compound  space group  method  result  measured
monoclinic O8 P2 Pd1 Sr1  C2/c, No. 15  r2SCAN shifted to the HSE06 gap  refractive index n at 29° from [100] (λ = 589 nm) 2.02; refractive index (589 nm, 55° from c) 2.18; RI at 589 nm (along b) 2.19  -
triclinic Br2 I1 Zn1  P1, No. 1  r2SCAN+rVV10 shifted to the HSE06 gap  refractive index (589 nm, 58° from c) 1.89; refractive index n at 19° from [100] (λ = 589 nm) 1.92; n (λ = 589 nm, E at 38° to b) 2.74  -
Cr2O3  Pbcn  r2SCAN+U shifted to the HSE06 gap  refractive index for 589 nm light polarised parallel to the a-axis 2.34; RI at 589 nm (along b) 2.36; c-axis refractive index at 589 nm 2.39  Cr2O3 (corundum, R-3c): refractive index = 2.5 (at 589 nm, along c); Cr2O3 (trigonal, R-3c): refractive index = 2.5 (in the basal plane)
tetragonal O8 P2 Sm1 Tb1  I-4m2, No. 119  r2SCAN shifted to the HSE06 gap  n(E ⊥ c) at 589 nm 1.73; c-axis refractive index at 589 nm 1.80  -